r²SCAN gives YSc3Al4Ge4 (yttrium scandium aluminum germanide) (Cm, #8) an average distance from Sc to its 9 nearest neighbors of 2.957 Å and an average distance from Y to its 9 nearest neighbors of 3.008 Å.